product complex of the gas-phase silylation Ir(EtCp)(chd) + SiH4 → Ir(SiH3)(chd) + EtCpH, singlet; EtCpH: 1-ethylcyclopentadiene, chd: 1,3-cyclohexadiene
functional: ωB97X-D3(BJ)
length of the Ir–C bond that is cleaved in the reaction: 2.15 Å
Ir-C Mayer bond order (bond broken by the reaction): 2.12
length of the H–Si bond that is cleaved in the reaction: 2.58 Å
H-Si Mayer bond order (bond broken by the reaction): 0.00
Ir–Si distance (bond formed in the reaction): 2.38 Å
MBO(Ir–Si) for the bond formed during the reaction: 0.85

reactant complex of the gas-phase ligand exchange Ir(C2H4)2Cp + AlCl3 → Ir(C2H4)2Cl + AlCpCl2, multiplicity = 1
functional: ωB97X-D3(BJ)
length of the Ir–C bond that is cleaved in the reaction: 2.20 Å
Ir-C Mayer bond order (bond broken by the reaction): 2.15
length of the Al–Cl bond that is cleaved in the reaction: 2.16 Å
Al-Cl Mayer bond order (bond broken by the reaction): 1.03
Ir–Cl distance (bond formed in the reaction): 3.76 Å
MBO(Ir–Cl) for the bond formed during the reaction: 0.02

gaseous IrMeF2⁺, quartet, cation of: difluoro(methyl)iridium
functional: ωB97X-D3(BJ)
r(Ir-C): 2.054 Å
Ir–F interatomic distance (central atom to ligand): 1.813 Å
narrowest C–Ir–F angle: 93 °
max. bond angle C-Ir-F: 96 °
∠F–Ir–F: 171 °

intermediate along the Ir(CH$_2$CHCH$_2$)(CO)$_3$ + Si$_2$H$_6$ → Ir(SiH$_3$)(CO)$_3$ + SiH$_3$CH$_2$CHCH$_2$ silylation pathway in the gas phase, on the singlet surface, with no reacting bonds present except the existing Ir–C and the new Ir–Si
functional: ωB97X-D3(BJ)
length of the Ir–C bond that is cleaved in the reaction: 2.18 Å
Ir-C Mayer bond order (bond broken by the reaction): 0.79
Si–Si distance (breaking bond): 3.10 Å
Si–Si Mayer bond order (breaking bond): 0.18
Ir–Si distance (bond formed in the reaction): 2.42 Å
MBO(Ir–Si) for the bond formed during the reaction: 0.70

gas-phase ligand exchange between IrF$_6$ and Zn(C$_2$H$_5$)$_2$ to form Ir(C$_2$H$_5$)F$_5$ and Zn(C$_2$H$_5$)F
functional: ωB97X-D3(BJ)
d(Ir–C) of the new bond in the first product: 2.08 Å
Ir–C Mayer bond order in the first product (new bond): 0.93
Hirshfeld partial charge on the Ir atom of the first product: 0.78 e
Zn–F internuclear separation for the new bond in the second-listed product: 1.76 Å
second-product Mayer bond order for the newly created Zn–F bond: 0.79
Hirshfeld atomic charge of Zn in the second reaction product: 0.56 e